1. Sc2MgIr2Sb2 (P-4m2, #115): Meep, on r²SCAN with the gap of HSE06 wire-grid extinction ratio at 365 nm 43.1 dB, wire-grid transmittance at 365 nm 61 %
2. HgGe5Si2SbAs (C2): Meep, on r²SCAN with the gap of HSE06 wire-grid extinction ratio at 365 nm 37.4 dB, wire-grid transmittance at 365 nm 61 %